DFT results

We ran r2SCAN+D4 on a neutral N interstitial in InN in F-43m (32-atom cell) (remark: doubtful: the moment doesn't fit the electron count, so bands are partly filled on this k-mesh) and found that its net μ_spin per cell is 1.963 μ_B and its highest spin magnetic moment among all atomic sites is 0.558 μ_B.
We ran PBE on C substituting for N (site 2 of 2) in AlSc2N3 in Immm (6.67% C) (remark: doubtful) and found that its net μ_spin per cell is 0.407 μ_B and its highest spin magnetic moment among all atomic sites is 0.108 μ_B.
When a neutral fluorine vacancy defect (VF) in CaCuF4 in I4/mcm (24-atom simulation cell) is calculated with revPBE+D3, the net μ_spin per cell is 3 μ_B and the highest spin magnetic moment among all atomic sites is 0.621 μ_B.
When a neutral antimony vacancy defect (VSb) (site 2 of 4) in GaAl5P2Sb4 in Cm (36-atom simulation cell) is calculated with PBE (remark: doubtful), the net μ_spin per cell is 0.248 μ_B and the highest spin magnetic moment among all atomic sites is 0.059 μ_B.
When the neutral nitrogen self-interstitial (N_i) in Hf2N2O in I4/mmm (25-atom simulation cell) is calculated with r2SCAN+rVV10, the net μ_spin per cell is 1 μ_B and the highest spin magnetic moment among all atomic sites is 0.441 μ_B.
We ran PBE on Sb substituting for Si (site 2 of 4) in SnSi4C5 in R3m (1 in 12) (remark: doubtful) and found that its net μ_spin per cell is 0.312 μ_B and its highest spin magnetic moment among all atomic sites is 0.030 μ_B.
We ran PBEsol on a substitutional platinum impurity at the chromium site (PtCr) in CdCr2S4 thiospinel (with 25% platinum) (remark: doubtful: the moment doesn't fit the electron count, so bands are partly filled on this k-mesh) and found that its net μ_spin per cell is 8.193 μ_B and its highest spin magnetic moment among all atomic sites is 2.583 μ_B.
We ran WC on a substitutional gallium impurity at the manganese site (GaMn) in MnSe in R-3m (1 of 14 replaced) and found that its net μ_spin per cell is 4 μ_B and its highest spin magnetic moment among all atomic sites is 4.182 μ_B.
We ran PBEsol on a substitutional zinc impurity at the lithium site (ZnLi) in LiAg3I4 in P-43m (1 of 4 replaced) (remark: doubtful: the moment doesn't fit the electron count, so bands are partly filled on this k-mesh) and found that its net μ_spin per cell is 0.745 μ_B and its highest spin magnetic moment among all atomic sites is 0.202 μ_B.
We ran vdW-DF-cx on a neutral vanadium antisite on the hafnium site (site 1 of 2) in AlHf2VO8 in I-4 (24-atom simulation cell) and found that its net μ_spin per cell is 1 μ_B and its highest spin magnetic moment among all atomic sites is 0.823 μ_B.
We ran LDA on a substitutional zinc impurity at the gallium site (ZnGa) in ordered Sc0.25Ga0.25Al0.5N in Pm (1 of 4 replaced) and found that its net μ_spin per cell is 1 μ_B and its highest spin magnetic moment among all atomic sites is 0.220 μ_B.
We ran r2SCAN on a substitutional hafnium impurity at the indium site (HfIn) (site 1 of 2) in In2AlP3 in P3m1 (1 of 8 replaced) (remark: doubtful: the moment doesn't fit the electron count, so bands are partly filled on this k-mesh) and found that its net μ_spin per cell is 0.883 μ_B and its highest spin magnetic moment among all atomic sites is 0.373 μ_B.
When a neutral silicon vacancy defect (VSi) in ordered Ge0.5Si0.5O2 in Cmmm (48-atom simulation cell) is calculated with PBEsol (remark: doubtful: the moment doesn't fit the electron count, so bands are partly filled on this k-mesh), the net μ_spin per cell is 3.324 μ_B and the highest spin magnetic moment among all atomic sites is 0.393 μ_B.
When a neutral Al vacancy (site 3 of 5) in Al5PAs4 in P1 (30-atom cell) is calculated with PBE (remark: doubtful: the moment doesn't fit the electron count, so bands are partly filled on this k-mesh), the net μ_spin per cell is 1.128 μ_B and the highest spin magnetic moment among all atomic sites is 0.155 μ_B.
We ran PBE+D3 on N substituting for C (site 1 of 5) in SnC in P3m1 (20% N) (remark: doubtful) and found that its net μ_spin per cell is 0.025 μ_B and its highest spin magnetic moment among all atomic sites is 0.006 μ_B.
When Cu substituting for Zn (site 2 of 2) in MgCdZn2O4 in Cm (1 in 8) is calculated with PBE, the net μ_spin per cell is 0.998 μ_B and the highest spin magnetic moment among all atomic sites is 0.568 μ_B.
We ran r2SCAN on a neutral Cd vacancy in CaCdSi2O6 in C2/c (40-atom cell) and found that its net μ_spin per cell is 2 μ_B and its highest spin magnetic moment among all atomic sites is 0.251 μ_B.
We ran r2SCAN on Sb substituting for S (site 2 of 3) in Cd5ZnS5Se in P2 (1 in 10) (remark: doubtful) and found that its net μ_spin per cell is 0.333 μ_B and its highest spin magnetic moment among all atomic sites is 0.085 μ_B.
We ran PBE on Al substituting for Si (site 6 of 6) in TiSi6C7 in R3m (16.7% Al) (remark: doubtful) and found that its net μ_spin per cell is 0.286 μ_B and its highest spin magnetic moment among all atomic sites is 0.177 μ_B.
We ran LDA on a substitutional bismuth impurity at the titanium site (BiTi) in tausonite (SrTiO3) (1 of 8 replaced) (remark: doubtful) and found that its net μ_spin per cell is 0.413 μ_B and its highest spin magnetic moment among all atomic sites is 0.097 μ_B.
When a substitutional antimony impurity at the sulfur site (SbS) (site 1 of 2) in LiHS in Pmc2_1 (1 of 8 replaced) is calculated with PBEsol, the net μ_spin per cell is 1 μ_B and the highest spin magnetic moment among all atomic sites is 0.286 μ_B.
We ran LDA on N substituting for O (4-fold site) in InAl3O6 in R3 (16.7% N) and found that its net μ_spin per cell is 1 μ_B and its highest spin magnetic moment among all atomic sites is 0.628 μ_B.
When a substitutional phosphorus impurity at the oxygen site (PO) (next to 1 Cd and 3 Zn) in ordered Cd0.5Zn0.5O in R3m (with 25% phosphorus) is calculated with PBE+D3(BJ) (remark: doubtful), the net μ_spin per cell is 0.182 μ_B and the highest spin magnetic moment among all atomic sites is 0.145 μ_B.
When a neutral phosphorus vacancy defect (VP) in InP (32-atom simulation cell) is calculated with PBE0 (remark: doubtful), the net μ_spin per cell is 0.500 μ_B and the highest spin magnetic moment among all atomic sites is 0.038 μ_B.
We ran PBE on a substitutional arsenic impurity at the selenium site (AsSe) in Li3LaCSe in Cm (1 of 4 replaced) (remark: doubtful) and found that its net μ_spin per cell is 0.199 μ_B and its highest spin magnetic moment among all atomic sites is 0.063 μ_B.
When a substitutional niobium impurity at the zirconium site (NbZr) (site 1 of 2) in ordered Hf0.25Zr0.75O2 in P-4m2 (1 of 12 replaced) is calculated with PBE, the net μ_spin per cell is 1 μ_B.
When Sc substituting for Ca in CaFCl in P63/mmc (1 in 8) is calculated with PBE, the net μ_spin per cell is 1 μ_B and the highest spin magnetic moment among all atomic sites is 0.509 μ_B.
We ran LDA on a neutral nitrogen vacancy defect (VN) (site 1 of 8) in ordered Sn0.5Ge0.5Si2N4 in Pm (28-atom simulation cell) (remark: doubtful: the moment doesn't fit the electron count, so bands are partly filled on this k-mesh) and found that its net μ_spin per cell is 0.885 μ_B and its highest spin magnetic moment among all atomic sites is 0.196 μ_B.
We ran PBE on Nb substituting for Hf in HfZr4O10 in I4/m (1 in 4) and found that its net μ_spin per cell is 1 μ_B.
When a neutral chromium vacancy defect (VCr) in MnCr2O4 in F-43m (28-atom simulation cell) is calculated with PBEsol, the net μ_spin per cell is 18 μ_B and the highest spin magnetic moment among all atomic sites is 3.623 μ_B.
We ran r2SCAN+D3(BJ) on a substitutional germanium impurity at the phosphorus site (GeP) in TiPBr in P3m1 (1 of 9 replaced) and found that its net μ_spin per cell is 1 μ_B and its highest spin magnetic moment among all atomic sites is 0.166 μ_B.
When a neutral Li interstitial in NiO in R-3m (28-atom cell) is calculated with PBEsol (remark: doubtful: the moment doesn't fit the electron count, so bands are partly filled on this k-mesh), the net μ_spin per cell is 0.816 μ_B and the highest spin magnetic moment among all atomic sites is 1.243 μ_B.